* Ti2NbVSi8 (C222): DFT-PBEsol mean distance from Nb to its 10 nearest neighbours 2.682 Å